## hexagonal Laves phase ZrAl2
r2SCAN results
elongation of the equilibrium shape: 1.02
flatness of the equilibrium shape: 1
share of the equilibrium shape on its main form of face: 26 %
mean surface energy of the equilibrium shape: 1.77 J/m²
formation energy of a 5 nm particle: -0.368 eV per atom
sphericity of the equilibrium shape: 0.98